DFT results

| formula | symmetry | method | atomic volume [A^3/atom] |
|---|---|---|---|
| HfW₂S₅Te | Cm, no. 8 | vdW-DF2 | 23.6 |